r²SCAN+rVV10 run on clean Mo(110), full inhibitor layer of methoxytrimethylsilane (bound by SiMe3(OMe) → SiC4H11O* + ½ H2), 1.54 nm² cell, 2.6 molecules per nm² finished: maximum pinhole diameter after loss of the most weakly bound molecule = 5.6 Å, fractional surface coverage by the molecules' van der Waals spheres = 0.87, maximum opening diameter = 1.8 Å, mean height of the topmost atoms of the molecules above the surface = 5.8 Å
r²SCAN+rVV10 run on amorphous WO3 with 4.1 OH per nm² (a model of tungsten's native oxide), full inhibitor layer of (dimethylamino)trimethylsilane (bound by SiMe3(NMe2) + H* → SiC3H9* + C2H7N), 1.46 nm² cell, 2.7 molecules per nm² (remark: one patch of a glass that a learned potential made; sensitive to the site) finished: maximum pinhole diameter after loss of the most weakly bound molecule = 5.0 Å, fractional surface coverage by the molecules' van der Waals spheres = 0.82, maximum opening diameter = 2.3 Å, mean height of the topmost atoms of the molecules above the surface = 3.4 Å
r²SCAN+rVV10 run on clean Cu(111), full inhibitor layer of chlorotrimethylsilane (bound by SiMe3Cl → SiC3H9* + Cl*), 1.48 nm² cell, 2.0 molecules per nm² (remark: this layer may not form) finished: maximum pinhole diameter after loss of the most weakly bound molecule = 6.1 Å, fractional surface coverage by the molecules' van der Waals spheres = 0.88, maximum opening diameter = 1.7 Å, mean height of the topmost atoms of the molecules above the surface = 4.1 Å
r²SCAN+rVV10 run on clean W(110), full inhibitor layer of butylamine (bound by BuNH2 → C4H10N* + ½ H2), 1.48 nm² cell, 6.1 molecules per nm² (remark: this form may be reached only by further steps) finished: maximum pinhole diameter after loss of the most weakly bound molecule = 0.4 Å, fractional surface coverage by the molecules' van der Waals spheres = 1, maximum opening diameter = 0.0 Å, mean height of the topmost atoms of the molecules above the surface = 7.3 Å
r²SCAN+rVV10 run on amorphous HfO₂ film surface with an areal OH density of 6.7/nm², full inhibitor layer of butyl(dimethylamino)dimethylsilane (bound by SiMe2(nBu)(NMe2) + H* → SiC6H15* + C2H7N), 1.19 nm² cell, 2.5 molecules per nm² (remark: one patch of a glass that a learned potential made) finished: maximum pinhole diameter after loss of the most weakly bound molecule = 4.2 Å, fractional surface coverage by the molecules' van der Waals spheres = 0.96, maximum opening diameter = 1.1 Å, mean height of the topmost atoms of the molecules above the surface = 4.6 Å
r²SCAN+rVV10 run on amorphous Al₂O₃ film surface with an areal OH density of 7.2/nm², full inhibitor layer of pentanenitrile (bound by BuCN + H* → C5H10N*), 1.11 nm² cell, 4.5 molecules per nm² (remark: one patch of a glass that a learned potential made; sensitive to the site; the slab has a lower form; this layer may not form) finished: maximum pinhole diameter after loss of the most weakly bound molecule = 1.9 Å
r²SCAN+rVV10 run on Ru(0001) surface covered by a quarter monolayer of oxygen on hcp sites in a (2×2) pattern, full inhibitor layer of (dimethylamino)trimethylsilane (bound by SiMe3(NMe2) → SiC3H9* + C2H6N*), 1.76 nm² cell, 1.1 molecules per nm² finished: maximum pinhole diameter after loss of the most weakly bound molecule = 7.5 Å, fractional surface coverage by the molecules' van der Waals spheres = 0.61, maximum opening diameter = 3.3 Å, mean height of the topmost atoms of the molecules above the surface = 3.8 Å
r²SCAN+rVV10 run on dimerized Si(100)-(2×1) surface saturated with one H atom per dimer atom, full inhibitor layer of acetic acid (bound by AcOH + H* → C2H3O2* + H2), 1.18 nm² cell, 6.8 molecules per nm² (remark: this layer may not form) finished: maximum pinhole diameter after loss of the most weakly bound molecule = 2.6 Å, fractional surface coverage by the molecules' van der Waals spheres = 0.98, maximum opening diameter = 0.3 Å, mean height of the topmost atoms of the molecules above the surface = 4.3 Å
r²SCAN+rVV10 run on β-Si3N4(0001) with 6.0 OH and 6.0 NH per nm², full inhibitor layer of bis(dimethylamino)dimethylsilane (bound by SiMe2(NMe2)2 + H* → SiC4H12N* + C2H7N), 1.50 nm² cell, 2.0 molecules per nm² (remark: the slab has a lower form) finished: maximum pinhole diameter after loss of the most weakly bound molecule = 6.7 Å, fractional surface coverage by the molecules' van der Waals spheres = 0.85, maximum opening diameter = 1.3 Å, mean height of the topmost atoms of the molecules above the surface = 3.9 Å
r²SCAN+rVV10 run on bare Co(0001), full inhibitor layer of butanal (bound by butanal → C4H7O* + ½ H2), 1.47 nm² cell, 6.1 molecules per nm² finished: maximum pinhole diameter after loss of the most weakly bound molecule = 2.5 Å, fractional surface coverage by the molecules' van der Waals spheres = 1, maximum opening diameter = 0.0 Å, mean height of the topmost atoms of the molecules above the surface = 6.1 Å
r²SCAN+rVV10 run on clean Pt(111), full inhibitor layer of acetic acid (bound by AcOH → C2H3O2* + ½ H2), 1.67 nm² cell, 7.2 molecules per nm² finished: maximum pinhole diameter after loss of the most weakly bound molecule = 2.5 Å, fractional surface coverage by the molecules' van der Waals spheres = 0.98, maximum opening diameter = 0.6 Å, mean height of the topmost atoms of the molecules above the surface = 4.6 Å
r²SCAN+rVV10 run on amorphous TiO₂ film surface with an areal OH density of 4.1/nm², full inhibitor layer of 3-hexyne (bound by hexyne + H* → C6H11*), 1.46 nm² cell, 2.7 molecules per nm² (remark: one patch of a glass that a learned potential made; sensitive to the site) finished: maximum pinhole diameter after loss of the most weakly bound molecule = 5.2 Å, fractional surface coverage by the molecules' van der Waals spheres = 0.89, maximum opening diameter = 1.6 Å, mean height of the topmost atoms of the molecules above the surface = 3.6 Å